Simulation summary

compound & space group & case & method & remark & result \\
\hline
monoclinic Fe3Ni3Pt4Ru2 & P2/m, No. 10 & - & GGA-PBEsol & not the ground state & density of states within about 0.4 eV of the Fermi level 1.194 states/eV per atom; spin polarisation near the Fermi level -0.79 %; largest spin moment on one atom 2.918 μB \\
monoclinic BrCrSe & C2/m, No. 12 & constrained to the CrTeBr lattice & HSE & - & mean electron mass 0.56 m_e \\
hexagonal AsSc6Sn2 & P-62m, No. 189 & - & r²SCAN & - & volume 22.3 Å³/atom \\
orthorhombic AsAuS & Pca2_1, No. 29 & biaxially strained by -1.5% in the (001) plane & rev-vdW-DF2 & - & volume 21.4 Å³/atom \\
monoclinic Cd2O8SiSn2 & C2/m, No. 12 & - & PBEsol+D3(BJ) & - & calculated smallest direct gap 0.845 eV \\
orthorhombic As2In3Sb & Immm, No. 71 & biaxially strained by +3% in the (001) plane & HSE & - & volume 25.3 Å³/atom \\
monoclinic AgBiZn & C2/m, No. 12 & +2.4% (010) biaxial strain, out-of-plane dimension fixed & DFT-LDA & - & density of states within about 0.2 eV of the Fermi level 0.273 states/eV per atom \\
orthorhombic AlGaNiY & Cmc2_1, No. 36 & - & PET-OMat-S (machine-learned potential) & - & energy of formation -0.65 eV/atom \\